DD-PBE0 on HSE06 geometries gives a complex of yttrium-site germanium and the oxygen self-interstitial in cubic Y2O3 (S = 1/2 center of charge 0 and roughly C1 symmetry, on the Y site coordinated by 6 O at 2.28 Å on average) (remark: this charge is never the stable one) a total net spin on germanium atoms of 0.01 electrons, a total net spin on oxygen atoms of 1.02 electrons and a total net spin on yttrium atoms of -0.03 electrons.